reaction Si2H6* → 2 SiH3* on Si-terminated PtSi(011) (axes b < a < c) precovered with 3.8 CH2CHCH2 per nm², lateral cell area: 1.58 nm² by harmonic transition-state theory on r2SCAN+rVV10//rev-vdW-DF2 (remark: the same calculation in rev-vdW-DF2 missed its lab check on clean surfaces' barriers; the barrier may be too high, as the path starts above the reactants' lowest state) → log10(k1/s⁻¹), forward step, T = 200 °C -2.3, log10(k1/s⁻¹), forward step, T = 300 °C 0.0, log10(k1/s⁻¹), forward step, T = 400 °C 1.6, lg(k_rev/s⁻¹) at 300 °C, site-normalised, unit coverages -5.1, log10 of the reactive sticking coefficient at 300 °C, neglecting site blocking by the layer -12.1
Ti-doped monoclinic Hf0.5Zr0.5O2 (P21/c) with 12.5% of cation sites substituted, film constrained in plane to the (001) net of the polar phase, biaxially strained by -2%, own lowest-energy orientation, alloy modeled by one Hf14Zr14Ti4O64 SQS by r2SCAN+rVV10 → cell volume normalized per cation site 33.01 Å³, average biaxial film stress σf (compressive negative) -8.8 GPa
Al(CH3)2Cl adsorbed on Br-precovered (7.2 nm⁻²) Al-terminated Al3Ta(110), lateral cell area: 1.4 nm² by rev-vdW-DF2 (remark: this method missed its lab check on clean surfaces; the surface itself rearranges; the layer rearranges into a lower form than its reference; may include a further rebuilding of the surface) → adsorption energy E_ads (negative = bound) -0.56 eV
amorphous oxide of In and Zn in the atomic ratio 2:1, O atom (bonded to 4 In; to 3 In without the defect; 2.30 Å from the defect) at an O vacancy (charge +2; the missing O was bonded to 3 In and 1 Zn; nearest metals In at 2.3 Å, In at 2.3 Å, In at 2.6 Å, Zn at 2.7 Å and In at 3.3 Å) by r2SCAN (remark: such values missed their lab check; a learned potential made the glass; includes a lasting rearrangement of the glass) → ¹⁷O quadrupole coupling constant (C_Q) 3.87 MHz, electric-field-gradient (EFG) asymmetry η 0.63
zincblende BN, v(N)-S(N) pair, charge +1, spin 1/2, about Cs symmetry, nucleus: B with 4 N at 1.55 to 1.57 Å, 2.45 Å from the atom with the most spin, mean of 2 alike by HSE06 (remark: a lower, rearranged state exists) → boron-11 quadrupole coupling constant (QCC) 0.26 MHz, EFG asymmetry (Vxx − Vyy)/Vzz 0.63, spin-up minus spin-down electron count in the atom's Voronoi cell 0.009 electrons, s contribution to the site's PAW-sphere spin magnetisation 0.002 electrons, spin-up minus spin-down p occupation in the atom's PAW sphere 0.005 electrons
3C-SiC, Fe(Si) defect, 3C, +2 charge state, spin-1, nearly tetrahedral (Td) symmetry by DD-PBE0 on HSE06 geometries (remark: may be spin-contaminated) → net unpaired spin on all carbon atoms combined -0.60 electrons, net unpaired spin on all iron atoms combined 2.45 electrons, net unpaired spin on all silicon atoms combined 0.15 electrons
aqueous-phase TS2 for Si-O bond dissociation of the organosilicate low-k dielectric cluster Si(CH3)(OH)2-OSiH3 by HF2⁻, 6 further explicit waters, etchant at 1 mol/L, associative path; at this point: Si-O breaks and H transfer by ωB97M-V/SMD//B3LYP-D4 → Wiberg bond index of the Si–O bond to the leaving group 0.32, intrinsic atomic orbital (IAO) charge on the Si center 1.82 e, q_IAO(leaving O) -0.94 e
ordered Hf0.5Zr0.5O2 [Pc, no. 7], H(i)-La(Hf) pair, polar orthorhombic phase, Hf and Zr in alternate (001) planes, charge -2, C1 symmetry, local vibrational mode: the 2nd highest of 3 by r2SCAN → harmonic frequency 1154 cm-1, wavenumber ν̃ in the harmonic approximation for ²H on the defect's H site 847 cm-1, ¹⁸O-labelled mode wavenumber in the harmonic approximation (label replacing one ¹⁶O at 2.27 Å from the H of the defect) 1152 cm-1
decomposition of HCOOH* to HCOO* + H* over Ir(211) in the presence of coadsorbed cyclopentadienyl (Cp) at 1.6 nm⁻², lateral cell area: 1.82 nm² by RPBE//rev-vdW-DF2 (remark: not checked against measurements) → surface reaction energy ΔE, each adsorbate in its own cell -1.21 eV
bixbyite In2O3 [Ia-3], Al on In's site next to N on O's site, charge +2, spin 1/2, on the In site with 6 O at a mean 2.19 Å, about C1 symmetry, nucleus: In with 5 O at 2.16 to 2.19 Å and 1 N at 2.53 Å, 2.53 Å from the atom with the most spin by PBEsol on HSE06 geometries → NQCC of ¹¹⁵In 144 MHz, spin-up minus spin-down electron count in the atom's Voronoi cell -0.003 electrons
rutile TiO2 [P4_2/mnm, no. 136], Mg(Ti)-Al(Ti) pair, charge 0, spin 1/2, about C1 symmetry, nucleus: Al with 6 O at 1.77 to 2.04 Å, part of the defect, 2.04 Å from the atom with the most spin by DD-PBE0 on HSE06 geometries (remark: a lower, rearranged state exists) → ²⁷Al CQ 5.82 MHz, spin-up minus spin-down electron count in the atom's Voronoi cell -0.004 electrons
elementary step Ni(CO)4* ⟶ Ni(CO)3* + CO* on NiSi2(111) (Si termination) precovered with 5.2 CH3/nm², lateral cell area: 1.15 nm² by optB88-vdW//rev-vdW-DF2 (remark: the same calculation in rev-vdW-DF2 missed its lab check on clean surfaces' barriers) → reaction barrier measured from the adsorbed reactant 0.68 eV
gaseous AsMe2(NEt2), name: (diethylamino)dimethylarsine by binary-encounter-Bethe (BEB) theory on Hartree-Fock orbitals with an ωB97M-V threshold (remark: not checked against measurements) → total ionisation cross section σ_ion for 8 eV electrons 0.0322 Å², total ionisation cross section σ_ion for 10 eV electrons 0.648 Å², total ionisation cross section σ_ion for 12 eV electrons 1.45 Å², total ionisation cross section σ_ion for 15 eV electrons 3.34 Å², total ionisation cross section σ_ion for 20 eV electrons 8.31 Å², total ionisation cross section σ_ion for 30 eV electrons 15.7 Å²
the sublimation 1/2 Al2(C7H16NO)2(tBu)4(s) → AlC15H34NO(g) (C7H16NO has SMILES CC(C)(C)NCCC[O-]), molecular crystal, space group C2/c, 4 formula units per primitive cell, hypothetical packing copied from the Ga analogue, an ordered model of a disordered crystal by PBE0-D4//rev-vdW-DF2 (remark: the same calculation in rev-vdW-DF2 missed its lab check on differences between like compounds) → E_sub (no ZPE or thermal corrections) 110.1 kJ mol⁻¹, subl. enthalpy (298 K, ΔE_static − 2RT approximation) 105.1 kJ mol⁻¹
amorphous In-Ga-Zn-O (In:Ga:Zn = 3:2:1), In atom (bonded to 6 O; 3.65 Å from the defect) at interstitial H (charge -1; as a hydroxyl; nearest metals Ga at 2.4 Å, In at 2.8 Å, Zn at 2.9 Å, Zn at 3.0 Å and Ga at 3.6 Å) by HSE06 on r2SCAN geometries (remark: such values missed their lab check, which had only other elements; a learned potential made the glass; it may ionize in a larger cell; metals trap two of the electrons, and in HSE06 such forms are almost never as stable as charge +1; includes a lasting rearrangement of the glass) → ¹¹⁵In nuclear quadrupole coupling constant (C_Q) -144 MHz
CCF3(ads) on Rh(100) by RPBE//rev-vdW-DF2 (remark: the same calculation in rev-vdW-DF2 missed its lab check) → ΔE_form with CH4, HF and H2 gases as the energy reference 3.85 eV
Si(111) slab with every first-layer Si singly terminated by F, B atom (in BCl2; bonded to 2 Cl, and to F of the surface) of reacted BCl3 (split into BCl2F (with F from the slab, with no bond to the surface) and Cl (on Si)), θ = 0.87 nm⁻² by PBEsol ΔSCF on r2SCAN+rVV10 geometries (remark: its lab check passed, but had no case like this; an idealized termination; other products may be lower) → B 1s binding energy (referenced to the vacuum level of the adsorbate-free surface, calibrated to one measured line) 199.80 eV
GaN(0001), with three Cl for every four top Ga atoms, one impact of a neutral 15 eV Ar atom, incident along the normal, aimed at a point 0.1 Å from the highest Ga atom, on a line that passes 1.78 Å from Cl 1.8 Å above the top and 1.85 Å from Cl 1.8 Å above the top, slab at 0 K, depths below the host's highest atom, negative above it by r2SCAN molecular dynamics (remark: one trajectory, not a mean) → rise in potential energy 386.5 fs into the simulation 4.79 eV
formation of the MoO2Cl(AsH3)⁺/Cl⁻ ion pair in electron collisions with free MoO2Cl2(AsH3) molecules by CCSD(T)//ωB97X-D3(BJ) (remark: not checked against measurements; some of this molecule's thresholds have a large triples correction) → Eth (thermochemical, 0 K) 7.37 eV
β-ZrF4(-111) surface, ligand transfer F* + SiCl3(CH3) → Cl* + SiFCl2(CH3), which hands Cl to a top Zr atom (originally bonded to 6 F), A = 1.80 nm² per surface cell by transition-state theory on rev-vdW-DF2//r2SCAN+rVV10 (remark: r2SCAN+rVV10 missed its lab check on barriers) → log10 of the reaction rate per free site (s⁻¹) from the gas at 1 Torr and 150 °C -6.6, log10 of the reaction rate per free site (s⁻¹) from the gas at 1 Torr and 250 °C -5.3, log10 of the reaction rate per free site (s⁻¹) from the gas at 1 Torr and 350 °C -4.4, log10 of the unimolecular rate constant in s⁻¹ at 150 °C, adsorbed state to transition state 0.5, log10 of the unimolecular rate constant in s⁻¹ at 250 °C, adsorbed state to transition state 2.6, log10 of the unimolecular rate constant in s⁻¹ at 350 °C, adsorbed state to transition state 4.1
amorphous In-Ga-Zn-O (In:Ga:Zn = 4:1:1), O atom (bonded to 2 In and 1 Ga; 3.35 Å from the defect) at an O vacancy holding one H (charge +1; as H on metal; the missing O was bonded to 3 In; nearest metals In at 2.1 Å, In at 2.2 Å, In at 2.2 Å, In at 3.0 Å and In at 3.5 Å) by LAK on r2SCAN geometries (remark: such values missed their lab check; a learned potential made the glass) → ¹⁷O quadrupole coupling constant (C_Q) 5.43 MHz
O vacancy near the HfO2/SiO2/Si0.75Ge0.25(001) interface (Si0.75Ge0.25 strained to Si), 0.3 Å into the Si0.75Ge0.25 from interface 1, the upper (001) face of Si0.75Ge0.25 against SiO2, total charge 0, reaction: Si-Si + H2 → Si-H + H-Si by r2SCAN+rVV10 (remark: one path at one site in one model; not checked against measurements) → ETS − EIS 2.37 eV, ETS − EFS 1.55 eV, reaction energy (negative = exothermic) 0.83 eV
hexagonal Ru [P6_3/mmc, no. 194], interstitial N paired with W substituting for Ru, 96-atom host supercell by r2SCAN (remark: not checked against measurements) → binding energy (most stable structure identified, positive for attraction and negative for repulsion) 0.338 eV
amorphous In-Ga-Zn-O (In:Ga:Zn = 3:1:2), O atom (bonded to 2 In and 2 Zn; 3.30 Å from the defect) at an O vacancy (charge 0; the missing O was bonded to 1 In and 2 Zn; nearest metals Zn at 1.7 Å, Zn at 1.8 Å, In at 1.8 Å, In at 3.2 Å and Ga at 3.5 Å) by LAK on r2SCAN geometries (remark: such values missed their lab check; a learned potential made the glass) → ¹⁷O quadrupole coupling constant (C_Q) 2.55 MHz